First-principles data

L12 Fe<sub>3</sub>Pt ((111) biaxial strain, ε<sub>∥</sub> = +1%, ε<sub>⊥</sub> = 0) was studied in PBEsol+DMFT, where its largest lasting magnetic moment of any d shell in the paramagnetic regime equals 2.365 μB and its max. d-shell μ<sub>inst</sub> equals 2.691 μB.
Within PBEsol+DMFT, vanadium manganese selenide (VMnSe<sub>5</sub>) [P2<sub>1</sub>/m] (lattice fixed to that of NbMnSe<sub>5</sub>) is found to have a largest lasting magnetic moment of any d shell in the paramagnetic regime of 3.253 μB and a max. d-shell μ<sub>inst</sub> of 3.472 μB.
the Y-Ru-Ir compound YRuIr [Imma] was studied in PBEsol+DMFT, where its largest lasting magnetic moment of any d shell in the paramagnetic regime equals 0.189 μB, its max. d-shell μ<sub>inst</sub> equals 1.565 μB and its quasi-particle mass in units of the bare band mass equals 1.139.
the Fe-Mn-Pt-Ni compound Fe<sub>2</sub>Mn<sub>3</sub>Pt<sub>2</sub>Ni [Pmm2] ((001) plane strained biaxially by +3%) was studied in PBEsol+DMFT, where its largest lasting magnetic moment of any d shell in the paramagnetic regime equals 3.318 μB and its max. d-shell μ<sub>inst</sub> equals 3.539 μB.